crystal & symmetry & theory & shear modulus (VRH average) [GPa] & Hill Young's modulus EH [GPa] & highest zone-center phonon frequency of the computed cell [cm^-1] & E − E(C2 ordering) [meV/atom] & νH & longitudinal wave speed cL in a polycrystal [km s⁻¹] \\
\hline
LuScTi2O7 & C2/c & SevenNet-l3i5 (machine-learned potential) & 44.13 & 119.1 & 858.1 & 2.880 & 0.350 & 6.413 \\